Computed values

DFT-r2SCAN gives Ca2RhSi (space group P2_1/m) a largest atomic moment of 0.11 μB, a magnetisation of 0.00 T and a size of the spin polarisation at Fermi level of 0.00 %.
r2SCAN+U+rVV10 predicts that CdMnGeO4 (space group Imma) has a largest atomic moment of 4.25 μB, a magnetisation of 0.00 T and a lead of parallel spins over the best other order of -20 meV per magnetic atom.
DFT-r2SCAN predicts that Gd2Nb2O7 (space group Fd-3m) (remark: the magnetic order is undecided) has a largest atomic moment of 6.84 μB, a magnetisation of 0.00 T and a size of the spin polarisation at Fermi level of 0.00 %.
r2SCAN+U+rVV10 gives BiO5SiTi (space group C2/c) (remark: the magnetic order is undecided) a largest atomic moment of 0.67 μB, a magnetisation of 0.00 T and a lead of parallel spins over the best other order of 0.0 meV per magnetic atom.
r2SCAN+U predicts that MgMoNa2O4 (space group Pmn2_1) has a largest atomic moment of 0.99 μB, a magnetisation of 0.00 T and a lead of parallel spins over the best other order of -25 meV per magnetic atom.
r2SCAN+U+rVV10 predicts that F8NbNi (space group P-1) (remark: the magnetic order is undecided) has a largest atomic moment of 0.97 μB and a magnetisation of 0.09 T.
DFT-r2SCAN predicts that MnTi2W13 (space group R-3m) has a largest atomic moment of 2.34 μB, a magnetisation of 0.05 T, a size of the spin polarisation at Fermi level of 25 % and a lead of parallel spins over the best other order of 9 meV per magnetic atom.
DFT-r2SCAN gives ThFe2B2 (space group Cmmm) a largest atomic moment of 1.53 μB, a magnetisation of 0.00 T, a size of the spin polarisation at Fermi level of 0.00 % and a lead of parallel spins over the best other order of -33 meV per magnetic atom.
DFT-r2SCAN predicts that Au2NV (space group Imm2) has a largest atomic moment of 0.76 μB, a magnetisation of 0.00 T, a size of the spin polarisation at Fermi level of 0.00 % and a lead of parallel spins over the best other order of -43 meV per magnetic atom.
r2SCAN+U gives InMgMoO4 (space group Imma) a largest atomic moment of 1.74 μB, a magnetisation of 0.00 T and a lead of parallel spins over the best other order of -100 meV per magnetic atom.
DFT-r2SCAN gives CaCuNiTe3 (space group Cmcm) a largest atomic moment of 0.96 μB, a magnetisation of 0.00 T, a size of the spin polarisation at Fermi level of 0.00 % and a lead of parallel spins over the best other order of -71 meV per magnetic atom.
r2SCAN+rVV10 gives As2Cr2Sc (space group P-3m1) a largest atomic moment of 3.01 μB, a magnetisation of 0.00 T and a size of the spin polarisation at Fermi level of 0.00 %.
DFT-r2SCAN predicts that Sc2SiTi (space group P4_2/n) has a largest atomic moment of 1.20 μB, a magnetisation of 0.00 T, a size of the spin polarisation at Fermi level of 0.00 % and a lead of parallel spins over the best other order of -92 meV per magnetic atom.
DFT-r2SCAN gives InSnV6 (space group Pmma) a largest atomic moment of 1.64 μB, a magnetisation of 0.00 T and a size of the spin polarisation at Fermi level of 0.00 %.
r2SCAN+rVV10 predicts that C4Co (space group P-3m1) (remark: the magnetic order is undecided) has a largest atomic moment of 1.97 μB, a magnetisation of 0.56 T, a size of the spin polarisation at Fermi level of 41 % and a lead of parallel spins over the best other order of 0.0 meV per magnetic atom.
DFT-r2SCAN predicts that Ti11MnO4 (space group P63/mmc) has a largest atomic moment of 3.67 μB, a magnetisation of 0.00 T, a size of the spin polarisation at Fermi level of 0.00 % and a lead of parallel spins over the best other order of -44 meV per magnetic atom.
r2SCAN+rVV10 predicts that AlGaMnSeTe3 (space group Pmn2_1) has a largest atomic moment of 4.26 μB, a magnetisation of 0.00 T and a lead of parallel spins over the best other order of -67 meV per magnetic atom.
DFT-r2SCAN predicts that ScNbTcIn (space group I-4m2) has a largest atomic moment of 1.20 μB, a magnetisation of 0.09 T and a size of the spin polarisation at Fermi level of 45 %.
r2SCAN+U+rVV10 predicts that O5Sn3V (space group Pmmn) (remark: the magnetic order is undecided) has a largest atomic moment of 1.55 μB, a magnetisation of 0.00 T, a size of the spin polarisation at Fermi level of 0.00 % and a lead of parallel spins over the best other order of 0.0 meV per magnetic atom.
r2SCAN+U gives La5O12V2 (space group C2) (remark: the magnetic order is undecided) a largest atomic moment of 0.75 μB, a magnetisation of 0.04 T and a lead of parallel spins over the best other order of 0.0 meV per magnetic atom.
DFT-r2SCAN gives Ni2S4Zr (space group Cm) a largest atomic moment of 1.32 μB and a magnetisation of 0.00 T.
r2SCAN+U gives O6SiV2 (space group P2_1/c) (remark: the magnetic order is undecided) a largest atomic moment of 1.36 μB, a magnetisation of 0.22 T and a lead of parallel spins over the best other order of 1 meV per magnetic atom.
r2SCAN+U predicts that Al2O5Ti3 (space group C2/m) has a largest atomic moment of 0.91 μB and a magnetisation of 0.00 T.
DFT-r2SCAN predicts that Mg3O5Ru (space group C2/m) has a largest atomic moment of 1.14 μB, a magnetisation of 0.00 T and a lead of parallel spins over the best other order of -5 meV per magnetic atom.